## C₁₈H₁₆FN in P1̄
r2SCAN+rVV10 results
minimum hydrogen–nitrogen bond distance d_min: 1.01 Å
minimum carbon–hydrogen bond distance d_min: 1.08 Å
d_NN(C–C): 1.33 Å
minimum carbon–fluorine bond distance d_min: 1.36 Å
minimum carbon–nitrogen bond distance d_min: 1.39 Å

## La₂FeAl₄Ge₂ in I4/mmm
DFT (r2SCAN) results
mean Bader basin volume V_Bader of La: 24.0 Å³
mean Bader basin volume V_Bader of Fe: 29.4 Å³
mean Bader basin volume V_Bader of Al: 11.4 Å³
mean Bader basin volume V_Bader of Ge: 30.7 Å³

## CuMgScSe3 in P21/m
r2SCAN shifted to the HSE06 gap results
n_∞: 2.82
ε_∞: 7.95
n(589 nm): 3.20
optical birefringence (λ → ∞): 0.113
birefringence at 589 nm: 0.223
direct optical absorption onset E_onset at 1 μm⁻¹: 2.27 eV

## Y₃Mg₃Pd₂Al in P6̄2m
DFT (r2SCAN) results
imaginary dielectric function ε_2 (interband only) at 3 eV: 11
imaginary dielectric function ε_2 (interband only) at 5 eV: 5.9

## Mg₂TiRh₄Sn in P4/mmm
DFT (r2SCAN) results
Sn 5p PDOS per atom integrated over occupied states: 3.0
Sn 5p-band center vs. E_F (occupied states): -4.37 eV

## KNa2Np3Se6 in C2/m
r2SCAN+rVV10 results
formation energy: -1.75 eV/atom

## HfZrBiAs in P6₃mc
DFT (r2SCAN) results
minimum hafnium–arsenic bond distance d_min: 2.66 Å
minimum zirconium–arsenic bond distance d_min: 2.69 Å
minimum hafnium–bismuth bond distance d_min: 3.01 Å

## SrCr3(P2O7)2 in P21/c
r2SCAN+U results
formation energy: -2.52 eV/atom

## La₄NiAu₃ in Pmm2
DFT (r2SCAN) results
volume: 26.6 A^3/atom

## ordered K₀.₅Li₀.₅CuSe in P3̄m1
DFT (r2SCAN) results
splitting of the top two valence bands: 0.00 eV

## Ca₂Pd₅Zn₂Sb in P4/mbm
DFT (r2SCAN) results
plasma energy ħω_p: 3.40 eV
v_F,rms: 5.97 ×10⁵ m/s
λ × ρ_0: 27.9 ×10⁻¹⁶ Ω m²
lowest Drude plasma frequency: 2.72 eV
largest intraband plasma frequency: 4.48 eV
resistivity scaling figure of merit ρλ for the best axis: 17.8 ×10⁻¹⁶ Ω m²

## BaAgIn₅ in P4/mmm
DFT (r2SCAN) results
In 5p PDOS per atom integrated over occupied states: 2.0
In 5p-band center vs. E_F (occupied states): -2.65 eV

## calcium monouranate in R3̄m
DFT (r2SCAN) results
splitting of the top two valence bands: 0.12 eV

## ordered Hf₁.₅Zr₂.₅N in Ibam
DFT (r2SCAN) results
reflectivity at 450 nm: 49 %
reflectivity at 550 nm: 51 %
reflectivity at 633 nm: 56 %
reflectivity at 650 nm: 57 %

## C7H5F2NO in P21
r2SCAN+rVV10 results
electron effective mass along a: 2.0 m_0
m_e* along b: 6.2 m_0
conduction-band effective mass normal to the (001) plane: 11 m_0

## Bi4In2S9 in P-3c1
r2SCAN+rVV10 shifted to the HSE06 gap results
n_∞: 3.21
ε_∞: 10.3
n(589 nm): 3.95
optical birefringence (λ → ∞): 0.062
birefringence at 589 nm: 0.010
direct optical absorption onset E_onset at 1 μm⁻¹: 2.04 eV

## Ti₈Ge₂Sb in C2/m
DFT (r2SCAN) results
density of electronic states at ε_F: 0.77 per eV per atom

## Fr2AmO3 in Cmc21
DFT (r2SCAN) results
hole effective mass along c: 1.6 m_0

## Ca₂Cu₂Zn₃ in C2/m
DFT (r2SCAN) results
elastic stiffness C44: 54.5 GPa
elastic stiffness C55: 24.9 GPa
elastic stiffness C66: 24.2 GPa
elastic stiffness C15: -4.5 GPa
elastic stiffness C25: 6.8 GPa
elastic stiffness C35: 11.7 GPa

## holmium dodecaboride in Fm3̄m
DFT (r2SCAN) results
volume-normalized absorption cross section of a small nanosphere in water (400–700 nm): 11 μm²/μm³
volume-normalized absorption cross section of a small nanosphere in water (700–1350 nm): 17 μm²/μm³

## Ta₄Nb₅ in I4/mmm
DFT (r2SCAN) results
Fermi-level density of states g(E_F) in the presence of SOC: 1.30 per eV per atom
cohesive energy with SOC: 6.87 eV/atom

## Pb₂Cu₂Cl₇ in C2/m
r2SCAN+rVV10 results
local magnetic moment on Cu: 0.36 μ_B

## VCu2Zn3 in P4/mmm
DFT (r2SCAN) results
volume-normalized absorption cross section of a small nanosphere in water (400–700 nm): 14 μm²/μm³
volume-normalized absorption cross section of a small nanosphere in water (700–1350 nm): 4.8 μm²/μm³

## Ti2Pd3Au4 in C2/m
DFT (r2SCAN) results
Fermi-level density of states g(E_F) in the presence of SOC: 0.40 per eV per atom

## Ba₃Pt₂ZrO₉ in P6₃/mmc
DFT (r2SCAN) results
O 2p PDOS per atom integrated over occupied states: 5.1
oxygen 2p band centre (filled states only, valence band top at zero): -3.17 eV

## SrVN2 in P21/c
DFT (r2SCAN) results
V 3d PDOS per atom integrated over occupied states: 3.4
vanadium 3d band centre (filled states only, valence band top at zero): -3.72 eV
N 2p PDOS per atom integrated over occupied states: 4.3
nitrogen 2p band centre (filled states only, valence band top at zero): -4.08 eV

## RbNpI4 in P-1
r2SCAN+rVV10 results
CBM effective mass: 16.00 m_0

## RbLi₂PuCl₆ in R3̄
r2SCAN+rVV10 results
formation energy: -2.28 eV/atom

## ordered Cs₀.₅Li₀.₅AcSe₂ in Cmcm
r2SCAN+rVV10 results
EFG V_zz (Cs): -2.86 ×10²¹ V/m²
Cs-site field-gradient asymmetry parameter: 0.20
Cs quadrupolar coupling magnitude: 0.237 MHz
Cs NQR frequency ν_NQR (highest line): 0.051 MHz
EFG V_zz (Li): -0.054 ×10²¹ V/m²
Li-site field-gradient asymmetry parameter: 0.27

## Rb3Ge2Br7 in P21/c
r2SCAN+rVV10 results
calculated band gap: 3.09 eV

## Y₈As₃Te₄Se in R3̄m
r2SCAN+rVV10 results
L* (CIELAB colour): 54
CIELAB red-green coordinate a*: -1
CIELAB b* (+ yellow, − blue): -5
CIE 1976 a,b chroma: 5

## Tl3AsS3 in R3m
r2SCAN+rVV10 results
Tl 6s PDOS per atom integrated over occupied states: 1.8
thallium 6s band centre (filled states only, valence band top at zero): -4.33 eV
Tl 6p PDOS per atom integrated over occupied states: 1.0
As 4s PDOS per atom integrated over occupied states: 1.7
arsenic 4s band centre (filled states only, valence band top at zero): -10.50 eV
As 4p PDOS per atom integrated over occupied states: 2.8